DFT results

With vdW-DF-cx, we obtain for Hf2SnSiO8 in Pmm2 (remark: doubtful: the cell and its end members may not have kept one structure) an energy of mixing from HfSiO4 and HfSnO4 in the Pmma structure of 2.843 meV/atom.